Computed values

Compound	Case	Functional	Remark	Result
H3PO4-assisted hydrolysis of the Si–N bond in the silicon nitride cluster model SiF3-NHSi(NH2)3 in aqueous solution	3 further explicit waters, etchant at 1 mol/L, associative path	ωB97M-V/SMD//B3LYP-D4	this method missed its lab check	electronic energy change from the isolated reactants to intermediate 3 (adduct) -106.4 kJ/mol; Eel(TS4, Si–N cleavage) − Eel(separated reactants) -96.6 kJ/mol; product complex (PC) electronic energy relative to infinitely separated reactants -136.5 kJ/mol
HF2⁻ cleavage of the Si–H bond of SiH(NH2)2–H in water, a hydrogen-rich nitride or polysilazane cluster model	3 further explicit waters, etchant at 1 mol/L, associative path	ωB97M-V/SMD//B3LYP-D4	this method missed its lab check	electronic energy of the third intermediate, bond-cleaved species carrying a new group on the central atom, measured from the separated reactants -54.2 kJ/mol; Eel(TS4, H transfer) − Eel(separated reactants) -46.5 kJ/mol; product complex (PC) electronic energy relative to infinitely separated reactants -163.3 kJ/mol
Zr-O bond scission by aqueous HF2⁻ in ZrF3-OSi(OH)3 (a model cluster for Zr silicate)	3 further explicit waters, etchant at 1 mol/L, a path on which the metal first binds the new group	ωB97M-V/SMD//B3LYP-D4	this method missed its lab check; includes the metal's uptake of water; the metal may hold too few waters; forms with a further bridge, which can be much lower, were left out	relative electronic energy of the third intermediate, uncleaved bond and a newly bound group other than H2O on the metal, referenced to the infinitely separated reactants -201.1 kJ/mol; Eel(TS4, Zr–O cleavage) − Eel(separated reactants) -179.4 kJ/mol; product complex (PC) electronic energy relative to infinitely separated reactants -206.9 kJ/mol